1. amorphous InGaZnO4 of low density (4.75 g/cm³), Ga atom (neighbours O at 1.82, 1.83 and 1.88 Å; nearest metal In at 3.12 Å; 1.8 Å from the defect) with the most spin in its sphere at an O vacancy holding one H (charge 0; as H on metal; the missing O was bonded to 2 In and 1 Ga; nearest metals Ga at 1.8 Å, In at 2.2 Å, In at 2.4 Å, Ga at 3.3 Å and Zn at 3.3 Å): LAK on r2SCAN geometries (remark: a learned potential made the glass; it may ionize in a larger cell; this form is never the stable one in HSE06) net s spin on the atom (in its PAW sphere) 0.115 electrons, net p spin on the atom (in its PAW sphere) 0.082 electrons, net d spin on the atom (in its PAW sphere) 0.003 electrons